Simulation summary

Crystal & Symmetry & System & Method & Remark & Density of states within about 0.2 eV of the Fermi energy [states/eV per atom] \\
\hline
Pd$_2$SiGe & Pmc2$_1$ & (010) facet, 18.5 Å film & LDA & - & 0.362 \\
SnSi2CGe2 & I-4m2 & (100) surface, 5.5 Å film & GGA-PBE & doubtful & 0.500 \\